First-principles data

Crystal  Space group  Case  Theory  Remark  Shortest Nb–N bond length at peak stress among bonds present in the unstrained crystal [Å]  Length of the longest original Nb–N bond at the stress maximum [Å]
niobium nitride  Fm-3m, No. 225  (110)[1-10] shear superimposed on a constant hydrostatic tensile stress of 2 GPa, other stress components relaxed, stress and strain relative to the hydrostatic state  DFT-r2SCAN  in r2SCAN the structure is unstable, or nearly so, even before it's strained  2.1  2.47